According to LDA on r2SCAN+rVV10 geometries, a freestanding (011)-oriented HfO₂ thin film 8 cation layers thick, cut from the ferroelectric orthorhombic Pca2_1 phase (polar axis c, 1×2 cell, with 3 × (OH⁻ added on the positive face and H⁺ added on the negative face) per 74 Å² cell) (remark: not checked against measurements; includes the effect of the field from its faces' net charge; the bare film is only metastable; it may have no barrier to the lower form; only metastable) has a H₂O uptake energy of the bare film, normalised to the number of charge pairs placed on its faces (negative if favourable) of -2.730 eV.

According to r2SCAN+rVV10, an unsupported (0001) nanosheet of 6 cation layers taken from the wurtzite polymorph of AlN (P6_3mc) (2×2 cell, with 4 × (F⁻ added on the positive face and H⁺ added on the negative face) per 33 Å² cell) (remark: not checked against measurements; unsure, as the film's gap is nearly or fully closed in r2SCAN+rVV10; includes the effect of the field from its faces' net charge; the bare film is only metastable) has a HF uptake energy of the bare film, normalised to the number of charge pairs placed on its faces (negative if favourable) of -3.988 eV.

According to one-shot HSE06 on r2SCAN+rVV10 orbitals and geometries, a free-standing (101) film of 8 cation layers cut from polar orthorhombic (Pca21) Hf0.5Zr0.5O2 (polar axis c, Hf and Zr in alternate planes, with 3 × (O added as a peroxide) on each face per 37 Å² cell) (remark: not checked against measurements; includes the effect of the field from its faces' net charge; the bare film is only metastable) has a peroxide formation energy per added O, referenced to the clean slab and O₂ (negative = exothermic) of 0.437 eV.

At the LDA on r2SCAN+rVV10 geometries level, a freestanding (101)-oriented ZrO₂ thin film 8 cation layers thick, cut from the ferroelectric orthorhombic Pca2_1 phase (polar axis c, with 3 NH3 taken up on each face per 37 Å² cell) (remark: not checked against measurements; includes the effect of the field from its faces' net charge; the bare film is only metastable; it may have no barrier to the lower form; only metastable) shows a [E(slab + n NH₃) − E(bare slab) − n E(NH₃)]/n of -1.358 eV.